{"formula": "HF-mediated In–P bond scission in the InP model cluster InCl2(H2O)-PH2 in water", "case": "microsolvated by 3 extra waters, 1 mol/L etchant, metal binds the entering ligand first", "xc": "ωB97M-V/SMD//B3LYP-D4", "remark": "this method missed its lab check; the metal has fewer neighbors than in many solids, so may react far more easily than its film; the metal may hold too few waters; ωB97M-V's barriers on metals are below measured ones", "gas-phase electronic contribution to the activation free energy at 25 °C [kJ/mol]": -3.1, "solvation contribution to the Gibbs free energy of activation (implicit solvent, 25 °C) [kJ/mol]": 17.6, "ΔZPE term of the free-energy barrier ΔG‡ at 25 °C [kJ/mol]": -1.8, "thermal enthalpy contribution to ΔG‡ at 25 °C [kJ/mol]": -0.2, "entropy correction (-TΔS) to the Gibbs activation energy at 25 °C [kJ/mol]": 53.8}
{"formula": "HF-mediated Ga–P bond scission in the GaP model cluster GaCl2(H2O)-PH2 in water", "case": "microsolvated by 3 extra waters, 1 mol/L etchant, metal binds the entering ligand first", "xc": "ωB97M-V/SMD//B3LYP-D4", "remark": "this method missed its lab check; the metal has fewer neighbors than in many solids, so may react far more easily than its film; the metal may hold too few waters; ωB97M-V's barriers on metals are below measured ones", "gas-phase electronic contribution to the activation free energy at 25 °C [kJ/mol]": -53.6, "solvation contribution to the Gibbs free energy of activation (implicit solvent, 25 °C) [kJ/mol]": 46.8, "ΔZPE term of the free-energy barrier ΔG‡ at 25 °C [kJ/mol]": -1.0, "thermal enthalpy contribution to ΔG‡ at 25 °C [kJ/mol]": -0.6, "entropy correction (-TΔS) to the Gibbs activation energy at 25 °C [kJ/mol]": 53.8}